Simulation summary

Compound & System & Functional & Separation of the aluminum and oxygen atoms between which the reaction forms a bond [Å] & Bond order (Mayer) of the Al–O bond formed on going from reactants to products \\
\hline
the reactant complex of the gas-phase ligand exchange Ni(acac)2 + AlH(CH3)2 → NiH(acac) + Al(acac)(CH3)2 & triplet; acac: acetylacetonate & ωB97X-D3(BJ) & 1.88 & 0.52 \\